Simulation summary

* CuFeSe$_{2}$ (copper iron selenide) (P$\bar{4}$2m): r2SCAN shifted to the HSE06 gap n$_{o}$(589 nm) 4.78, n$_{c}$(589 nm) 5.18
* KLiMg2Br6 (C2/c): r2SCAN+rVV10 shifted to the HSE06 gap refractive index n along [010] at λ = 589 nm 1.69, principal refractive index at 589 nm (7° from a) 1.69, refractive index (589 nm, nearly ⊥ ab plane) 1.70
* Ag$_{3}$SbSe$_{4}$ (Pmn2$_{1}$): r2SCAN+rVV10 shifted to the HSE06 gap a-axis refractive index at 589 nm 2.98, refractive index n along [010] at λ = 589 nm 3.89, n$_{c}$(589 nm) 3.96
* TiLi$_{2}$Cl$_{6}$ (R$\bar{3}$): r2SCAN+rVV10 shifted to the HSE06 gap n$_{o}$(589 nm) 2.09, n$_{c}$(589 nm) 2.07
* C$_{11}$H$_{14}$O$_{5}$ (P2$_{1}$): r2SCAN+rVV10 shifted to the HSE06 gap principal refractive index at 589 nm (21° from a) 1.58, refractive index n along [010] at λ = 589 nm 1.73, refractive index (589 nm, 10° from c) 1.83
* NiZnAgF$_{6}$ (C2/c): r2SCAN+U shifted to the HSE06 gap refractive index n along [010] at λ = 589 nm 1.91, refractive index (589 nm, 40° from c) 2.05, principal refractive index at 589 nm (38° from a) 2.09
* CeB$_{2}$O$_{4}$Cl (P$\bar{1}$): r2SCAN+U shifted to the HSE06 gap refractive index (589 nm, 11° from c) 1.71, n(589 nm) at 45° from the b axis 1.74, principal refractive index at 589 nm (27° from a) 1.75
* TlPF$_{6}$ (thallium(I) hexafluorophosphate) (R$\bar{3}$m): r2SCAN shifted to the HSE06 gap + SOC n$_{o}$(589 nm) 1.54, n$_{c}$(589 nm) 1.55
* C3H5N5 (P21/c): r2SCAN+rVV10 shifted to the HSE06 gap principal refractive index at 589 nm (18° from a) 1.56, refractive index n along [010] at λ = 589 nm 1.81, refractive index (589 nm, 39° from c) 1.82
* LiNaSeO$_{4}$ (I$\bar{4}$): r2SCAN shifted to the HSE06 gap n$_{o}$(589 nm) 1.57, n$_{c}$(589 nm) 1.56
* Bi$_{2}$PdSe$_{4}$O$_{12}$ (P2$_{1}$/c): r2SCAN shifted to the HSE06 gap refractive index at 589 nm normal to the bc plane 2.01, refractive index n along [010] at λ = 589 nm 2.02, n$_{c}$(589 nm) 2.10
* KPbBr$_{3}$ (potassium lead tribromide) (R3c): r2SCAN+rVV10 shifted to the HSE06 gap n$_{o}$(589 nm) 2.10, n$_{c}$(589 nm) 2.08
* GaBa$_{2}$SbS$_{5}$ (Cmc2$_{1}$): r2SCAN+rVV10 shifted to the HSE06 gap a-axis refractive index at 589 nm 2.88, refractive index n along [010] at λ = 589 nm 2.66, n$_{c}$(589 nm) 2.74
* alpha-copper hypophosphite: r2SCAN+rVV10 shifted to the HSE06 gap refractive index (589 nm, 47° from c) 1.66, refractive index n along [010] at λ = 589 nm 1.68, principal refractive index at 589 nm (39° from a) 1.73
* ScNi$_{2}$AsO$_{6}$ (R3): r2SCAN+U shifted to the HSE06 gap n$_{o}$(589 nm) 2.07, n$_{c}$(589 nm) 2.05
* CdTlKCl$_{6}$ (P312): r2SCAN+rVV10 shifted to the HSE06 gap n$_{o}$(589 nm) 1.84, n$_{c}$(589 nm) 1.82